Computed values

r2SCAN+rVV10 predicts that the chalcopyrite silver gallium telluride (103)/chalcopyrite copper aluminum ditelluride (103) interface, coincidence cell 2 has an ideal work of adhesion of 1.22 J/m^2, a d_min across the interface of 2.55 angstrom and an interfacial dipole step Δ_dip of -0.05 eV.
r2SCAN+rVV10 predicts that Ia-3 Y2O3(110) on Pnma GdGaO3(100) has an ideal work of separation (W_sep) of 1.80 J/m^2, a minimum atom–atom distance between film and substrate of 2.20 angstrom and an interface dipole (ID) of -1.15 eV.
r2SCAN+rVV10 gives I-42m Cu2ZnSiTe4(001) on Pnma LaAsTe(101) an ideal work of separation (W_sep) of 0.50 J/m^2, a minimum atom–atom distance between film and substrate of 2.57 angstrom and an interface dipole (ID) of 0.51 eV.
r2SCAN+rVV10 gives the tetragonal TiAlN2(001) [rock salt (100)]/hexagonal palladium monotelluride (10-10) interface an ideal work of separation (W_sep) of 1.70 J/m^2, a minimum atom–atom distance between film and substrate of 2.45 angstrom and a contact potential difference Φ(TiAlN2) − Φ(PdTe) of -3.37 eV.